DFT results

At the HISS level, Al_In + H near the interface of amorphous Al2O3 on amorphous In3GaZn2O8 (0.1 angstroms inside the Al2O3 (amorphous) from interface 1) (remark: one site in one model; a metastable level in HSE06; the glass itself may hold the carrier; includes a wider rearrangement of the stack; its depth differs with its charge; the same calculation in HSE06 missed its lab check) shows a (+2/+1) charge transition level above the VBM of amorphous In3GaZn2O8 of 0.84 eV.

At the TASK level, an O vacancy with 2 N in place of 2 O beside it near the interface of amorphous HfO2 on amorphous In3GaZn2O8 (0.1 Å into the amorphous HfO2 from interface 1) (remark: one site in one model; the glass itself may hold the carrier; the defect moves or rebonds away from this site; an unsure charge correction; the same calculation in HSE06 missed its lab check) shows a (+4/+3) charge transition level above the VBM of amorphous In3GaZn2O8 of 0.40 eV.